compound	symmetry	case	method	remark	result
CH3C(CH)CC(CH2)CH3* + O* → CH3C(CH)CC(CH)CH3* + OH* on Ru(10-11)	-	-	harmonic transition-state theory on optB88-vdW//rev-vdW-DF2	the same calculation in rev-vdW-DF2 missed its lab check on barriers	log10(kf/s⁻¹) at 200 °C, per site at unit coverages -0.3; log10(kf/s⁻¹) at 300 °C, per site at unit coverages 2.1; log10(kf/s⁻¹) at 400 °C, per site at unit coverages 3.8; base-10 logarithm of the per-site reverse rate constant in s⁻¹ at 300 °C and unit coverages 3.3
surface decomposition of OSiO* to SiO* + O* on the Si termination of tetragonal-phase WSi2(112)	-	-	rev-vdW-DF2	the surface itself rearranges	d(O–Si) at the transition state for the bond being cleaved 2.85 Å; rigid-slab imaginary frequency at the first-order saddle point, given as a positive number 28 cm⁻¹; net atomic Bader charges summed over the adsorbate in the transition state -2.30 e; zero-point energy contribution to the forward activation barrier -0.04 eV
a-InGaZnO4 (low density, 5.53 g/cc)	-	Ga atom (neighbours O at 1.83, 1.92 and 1.92 Å; H at 1.53 Å; nearest metal Ga at 2.73 Å; 1.53 Å from the defect) at interstitial H (charge -1; as H on metal; nearest metals Ga at 1.5 Å, Ga at 2.5 Å, Zn at 2.8 Å, Ga at 3.3 Å and Ga at 3.4 Å)	HSE06 ΔSCF on r2SCAN geometries	not checked against measurements; a learned potential made the glass; usually not the lowest form at this charge; includes a lasting rearrangement of the glass; without the cell's charged background, about 0.2 eV higher per unit of positive charge	Ga 2p binding energy relative to the average for gallium in the defect-free film -0.22 eV
Cr single atom on pristine 1T-phase HfS2 monolayer, free-standing	-	-	r2SCAN+rVV10	not checked against measurements; may not be converged; assumes that the spin changes freely	Eb for penetration through the sheet, from the landing site 3.39 eV
the gas-phase dissociative ionization e⁻ + Ru(EtCp)Me → Ru(EtCp) + CH3⁺ + 2 e⁻	-	-	ωB97M-V//ωB97X-D3(BJ)	not checked against measurements	0 K thermochemical threshold energy 12.70 eV
AbA BcB AbA BaB stacked MoS2 homostructure of 4 layers	-	stacking listed bottom to top, anions in uppercase	DFT-LDA	not checked against measurements	interlayer distance between the facing atomic planes of layers 1 and 2 from the bottom 2.892 Å; interlayer distance between the facing atomic planes of layers 2 and 3 from the bottom 2.897 Å; interlayer distance between the facing atomic planes of layers 3 and 4 from the bottom 2.927 Å
bare Pt(111)	-	reaction EtOH → OEt* + H* (by O-H scission; EtOH = ethanol), 1.07 nm² cell	rev-vdW-DF2//r2SCAN+rVV10	not checked against measurements; its electronic state is in doubt	energy of the adsorbed products relative to the separated reactants, with surface annealing -0.01 eV
aqueous cleavage of the Si-Si bond of SiH(NH2)2-SiH3 (a cluster model of silicon-rich nitride) by OH⁻	-	with 3 extra explicit water molecules and 1 M etchant, via an associative route	ωB97M-V/SMD//B3LYP-D4	this method missed its lab check	electronic energy change on forming the reactant complex from the isolated reactants -32.5 kJ/mol; relative electronic energy of TS1 (Si–O bond forming, separated reactants = 0) -23.3 kJ/mol; electronic energy of formation of the first intermediate (adduct) from the isolated reactants -62.0 kJ/mol; electronic energy at the second saddle point (breaking Si···Si bond) with the separated reactants taken as zero -52.2 kJ/mol; electronic energy ΔE of intermediate 2 (after bond scission, with a new group bound to the centre) referenced to the free reactants -83.8 kJ/mol; electronic energy change from the separated reactants to transition state 3 (hydrogen transfer) -57.8 kJ/mol
hydroxylated bixbyite In2O3(111) slab carrying 3.4 bridge-bonded OH per nm²	-	band of the O-H stretch of OH bonded to three In (one mode per cell) at the reacting site before the step O-H* + MoO2Cl2 → O-MoO2Cl* + HCl, cell covering 1.8 square nanometres	r2SCAN+rVV10	not checked against measurements	out-of-plane IR intensity per cell 16 km/mol
removal of CO from gaseous PtCl2(CO) to leave PtCl2	-	-	PBE0-D3(BJ)//ωB97X-D3(BJ)	not checked against measurements	BDE at 0 K 1.74 eV
clean copper (111) surface	-	reaction HfCp(NMe2)3 → Hf(C5H5)(NMe2)2* + NMe2* (HfCp(NMe2)3 = (cyclopentadienyl)tris(dimethylamido)hafnium), cell footprint 0.88 nm²	optB88-vdW//r2SCAN+rVV10	not checked against measurements	E(adsorbed products) − E(separated reactants) -0.97 eV
SiH3SiH2SiH2 on Si-terminated tetragonal MoSi2(112) with 16.9 preadsorbed Si atoms/nm²	-	1.24 nm² of surface per periodic cell	r2SCAN+rVV10//rev-vdW-DF2	the same calculation in rev-vdW-DF2 missed its lab check on clean surfaces; the surface itself rearranges; the layer rearranges into a lower form than its reference; the layer has a lower arrangement that the search missed	formation energy ΔEf with respect to gaseous SiH4 and H2 -1.14 eV; shift in adsorption energy vs. the clean surface (positive if weaker) -0.09 eV
alpha-quartz SiO2	P3221, No. 154	carbon–fluorine defect pair (C(O)–F(i)), most stable configuration of each charge state	DD-r2SCAN	not checked against measurements	lowest principal value of the elastic dipole tensor for q = -1, EF = E_VBM (positive = expansive) 0.6 eV; intermediate principal value of the force dipole tensor (elastic dipole, positive for dilation of the crystal) in the -1 charge state, EF at the valence band top 2.8 eV; P1 in the -1 charge state for EF = Ev (elastic dipole principal values ordered P1 ≥ P2 ≥ P3, positive for dilatation of the crystal) 9.6 eV
H-covered Si(001)-2×1	-	reaction Ge2H6(g) + H* → GeH3* + GeH4(g) (exchange with a surface group; the molecule's Ge atom gives one of its own H atoms to the leaving group, and takes the surface's) at a surface Si atom, 2.36 nm² cell	transition-state theory on rev-vdW-DF2//r2SCAN+rVV10	not checked against measurements; a lower path may exist	log k (base 10, s⁻¹) referenced to the adsorbed state, T = 800 °C 5.8
polar o-Hf0.5Zr0.5O2 with 6.25% of the cations replaced by La and 1.56% of the O sites left vacant as compensation	-	-3% biaxially strained (001) film, disorder represented by a single Hf15Zr15La2O63 SQS, concerted polarization flip, polar and spacer layers exchanging roles	r2SCAN+rVV10	this method missed its lab check; real films switch at far lower fields	intrinsic coercive field from max. dE/dP along the path, forward switching 12.1 MV/cm; intrinsic Ec from the steepest slope of the path (backward) 5.8 MV/cm
gaseous Os(OH)3⁻	-	singlet, anion of: trihydroxoosmium	ωB97M-V//ωB97X-D3(BJ)	a ground state's spin is unsure	electronic energy difference (triplet minus singlet) 0.10 eV; ΔEel (quintet − singlet) 0.31 eV